Compound	System	Method	Remark	Quadrupole coupling C_Q of ⁷¹Ga [MHz]	Field-gradient asymmetry η
amorphous In-Ga-Zn oxide (In:Ga:Zn = 1:4:1)	Ga atom (bonded to 5 O; 3.88 Å from the defect) at an O vacancy holding one H (charge +1; as H on metal; the missing O was bonded to 1 In, 1 Ga and 2 Zn; nearest metals Zn at 1.9 Å, Zn at 1.9 Å, In at 2.2 Å, Ga at 2.5 Å and Ga at 3.6 Å)	DFT (r2SCAN)	such values missed their lab check; a learned potential made the glass; the sign means little, as η is near 1	13.4	0.97